Calculated properties

We ran DFT (r2SCAN) on HfNb2O8Zr in Pm, no. 6 (remark: doubtful) and found that its N(E) within ~0.4 eV of EF is 0.413 states/eV per atom.
When an ultrathin sheet of MoReS4 in C2/m, no. 12 (1-layer) is calculated with PBE+D3(BJ), the formation energy is -0.6 eV/atom.
We ran MACE-MPA-0 (machine-learned potential) on a Zr-on-Y substitution in AlN4Sc2Y in P2/m, no. 10 (1-in-4 replacement) and found that its energy of substitution is -0.9 eV.
We ran PBE+D3(BJ) on HfSe6Sn2 in C2/m, no. 12 and found that its atomic volume is 25 Å^3/atom.
When a neutral Te-on-Se antisite in CdHg2SeTe2 in P3m1 (24-atom cell, from the pure elements) is calculated with SevenNet-0 (machine-learned potential), the E_f is 0.2 eV.
We ran DFT (PBE) on a (1 0 0)-oriented MnP-type PdSn surface (d_slab = 12.3 Å) and found that its specific surface energy is 1.1 J/m².
We ran DFT (r2SCAN) on Ge substituting for Si (next to 2 Co and 2 Ni) in Co3NiSi8 in Cmmm (12.5% Ge) and found that its N(E) within ~0.4 eV of EF is 0.258 states/eV per atom.
When a Cr-on-Mn substitution in HgMnSe2 in Cm, no. 8 (1-in-8 replacement) is calculated with DFT (PBE) (remark: doubtful: the moment doesn't fit the electron count, so bands are partly filled on this k-mesh), the net spin magnetisation per cell is 1.111 Bohr magnetons and the largest local spin magnetic moment μ_spin is 4.101 Bohr magnetons.
Experimentally, bulk Y2O3 (Ia-3) has a band gap of 5.6 eV (approximate value). When the (0001) surface of Y2O3 in R-3c (7.5 Å film) is calculated with PBE0@PBE, the calculated E_gap is 5.0 eV.
When an ultrathin sheet of zirconium(IV) sulfide is calculated with DFT (PBE), the VBM depth below vacuum is 6.6 eV.
When a (10-10)-oriented InN3Ti2 surface in P-3m1, no. 164 (d_slab = 10.6 Å) is calculated with SevenNet-0 (machine-learned potential), the specific surface energy is 1.0 J/m².
We ran DFT (PBE) on K2Pt4S3Se3 in Cm, no. 8 and found that its mean K–neighbor distance (6 nearest neighbors) is 3.416 Å.